Simulation summary

Compound  Space group  Theory  Shear modulus [GPa]  Young's modulus [GPa]
TiReSi  P-62m  r²SCAN  143  358
Fe₄Nb₄Si₇  I4/mmm  r²SCAN  128  315